| formula | symmetry | theory | net magnetization [μB/atom] |
|---|---|---|---|
| MgSiH6 | No. 148 | PBEsol | 0.00 |
| NbWCN | No. 25 | r²SCAN | 0.00 |
| ScAl2B6 | No. 191 | PBEsol | 0.00 |
| NaYO2 | No. 194 | r²SCAN | 0.00 |
| BaAuTl3 | I4mm | r²SCAN+rVV10 | 0.00 |
| La2Ir3Al | No. 166 | PBE | 0.00 |
| PtO2 | Fd-3m | r²SCAN | 0.00 |
| La2GeI2 | No. 166 | HSE06+D3 | 0.00 |